Ca4GeTe3Se2 in P1, no. 1 | DFT-HSE06 | alloy formation enthalpy from the I4 parent compounds Ca4GeSe5 and Ca4GeTe5: 21.19 meV per atom